Simulation summary

* orthorhombic Fe₂CTe (space group Pmc2₁, no. 26): GGA-PBEsol density of electronic states g(E) within roughly 0.2 eV on either side of the Fermi level 0.798 states/eV per atom, spin polarization P close to the Fermi level -44.48 %, largest atomic spin magnetic moment 0.613 μ_B
* monoclinic hafnium platinum silicide Hf₄PtSi₃ (space group Pm, no. 6), +4.5% biaxial strain in the (001) plane, other dimensions held: r²SCAN density of electronic states g(E) within roughly 0.2 eV on either side of the Fermi level 0.567 states/eV per atom
* delta′-NbN (space group P6₃/mmc, no. 194), +0.8% uniaxial strain along [0001]: GGA-PBE density of electronic states g(E) within roughly 0.2 eV on either side of the Fermi level 0.196 states/eV per atom, average vF 4.558 10⁵ m/s, strain energy per atom 1.149 meV atom⁻¹, uniaxial stress σ (positive in tension) 4.327 GPa
* orthorhombic Ru-Rh-Co compound RuRhCo₂ (space group Cmmm, no. 65), +1.6% biaxial strain in the (001) plane, other dimensions held: GGA-PBEsol density of electronic states g(E) within roughly 0.2 eV on either side of the Fermi level 1.403 states/eV per atom, average vF 3.462 10⁵ m/s, spin polarization P close to the Fermi level -4.50 %, largest atomic spin magnetic moment 0.975 μ_B, strain energy per atom 11.60 meV atom⁻¹, average of the two in-plane principal stresses (tension taken as positive) 9.612 GPa
* tetragonal zirconium tungsten nitride ZrW₂N₃ (space group I4/mmm, no. 139): PW91 density of electronic states g(E) within roughly 0.2 eV on either side of the Fermi level 0.513 states/eV per atom
* orthorhombic Ti-Nb-Mo compound TiNbMo₂ (space group Imm2, no. 44), +2.4% biaxial strain in the (001) plane: WC density of electronic states g(E) within roughly 0.2 eV on either side of the Fermi level 0.944 states/eV per atom
* hexagonal ordered Sn₀.₅Ge₀.₅ (space group P6₃/mmc, no. 194): r²SCAN density of electronic states g(E) within roughly 0.2 eV on either side of the Fermi level 0.460 states/eV per atom, average vF 10.45 10⁵ m/s
* orthorhombic ordered W₀.₅Mo₀.₅ (space group Cmmm, no. 65), +1.6% biaxial strain in the (100) plane: LDA density of electronic states g(E) within roughly 0.2 eV on either side of the Fermi level 0.560 states/eV per atom, average vF 7.701 10⁵ m/s, average of the two in-plane principal stresses (tension taken as positive) 8.889 GPa
* tetragonal lanthanum aluminum ruthenium selenide La₂AlRuSe₆ (space group P4/mmm, no. 123): LDA density of electronic states g(E) within roughly 0.2 eV on either side of the Fermi level 0.619 states/eV per atom, spin polarization P close to the Fermi level -35.45 %
* cubic Ni-Ta compound NiTa₂ (space group Fm-3m, no. 225): LDA density of electronic states g(E) within roughly 0.2 eV on either side of the Fermi level 1.221 states/eV per atom, average vF 3.225 10⁵ m/s
* L12 Ru₃Nb: optB88-vdW density of electronic states g(E) within roughly 0.2 eV on either side of the Fermi level 1.151 states/eV per atom, average vF 4.828 10⁵ m/s
* cubic Fe-Pt-Ni-Ga compound FePtNiGa (space group F-43m, no. 216): GGA-PBE density of electronic states g(E) within roughly 0.2 eV on either side of the Fermi level 0.948 states/eV per atom, average vF 2.900 10⁵ m/s, spin polarization P close to the Fermi level -50.81 %, largest atomic spin magnetic moment 2.949 μ_B
* CaF2-type CoSi₂: GGA-PBE density of electronic states g(E) within roughly 0.2 eV on either side of the Fermi level 0.349 states/eV per atom, average vF 7.421 10⁵ m/s
* hexagonal tantalum niobium nitride TaNb₂N₃ (space group P-6m2, no. 187): GGA-PBEsol density of electronic states g(E) within roughly 0.2 eV on either side of the Fermi level 0.094 states/eV per atom
* orthorhombic titanium molybdenum silicide TiMoSi₂ (space group Pmm2, no. 25): RPBE density of electronic states g(E) within roughly 0.2 eV on either side of the Fermi level 0.460 states/eV per atom, average vF 5.127 10⁵ m/s
* trigonal ReZrS₃Te (space group P3m1, no. 156), +2.4% biaxial strain in the (0001) plane, other dimensions held: PBE+D3(BJ) density of electronic states g(E) within roughly 0.2 eV on either side of the Fermi level 0.723 states/eV per atom, strain energy per atom 9.292 meV atom⁻¹, average of the two in-plane principal stresses (tension taken as positive) 3.501 GPa